Cl5 Ni1 Tl2 [#107] | DFT-LDA | mean electron effective mass 1.40 electron masses
Pb1 Te1 [#63] | vdW-DF-C09 | mean electron effective mass 0.19 electron masses [expt.: Pb1 Te1 (cubic, Fm-3m): electron mass = 0.22 m_e (298 K)]
Cl8 K2 Mg2 Pd1 [#12] | r2SCAN meta-GGA (remark: doubtful) | mean electron effective mass 3.65 electron masses
Al4 S1 Sb4 Zn1 [#160], in the unit cell of ZnAl₄As₄S | rSCAN | mean electron effective mass 0.23 electron masses
Ga3 In5 S1 Se7 [#156] | r2SCAN+D3(BJ) | mean electron effective mass 0.17 electron masses
Al1 Ga1 Nb2 O8 [#8] | GLLB-SC (remark: doubtful) | mean electron effective mass 1.68 electron masses
Se2 W1 [#187] | GFN1-xTB (tight binding) (remark: doubtful: it relaxed to a cell whose proportions differ from the given one's by over 8%) | mean electron effective mass 0.61 electron masses
ordered Ga₀.₅Al₀.₅N [#8], +1.5% equibiaxial strain in (100), other strain components zero | DFT-LDA | mean electron effective mass 0.24 electron masses
F1 Lu1 S1 [#166], shear strain of +1.12% between the [0001] and [112̄0] directions | r2SCAN meta-GGA (remark: doubtful) | mean electron effective mass 0.55 electron masses
Al6 As3 In1 Sb4 [#160] | MGGAC (remark: doubtful) | mean electron effective mass 0.39 electron masses
HgCoC4N4Se4 [I-4], +1.6% biaxial strain in the (001) plane, other dimensions held | HSE06 hybrid DFT | mean electron effective mass 4.11 electron masses
Mg4 O7 Zn3 [#166], ε_biax = -2% in the (0001) plane | DFT-LDA | mean electron effective mass 0.32 electron masses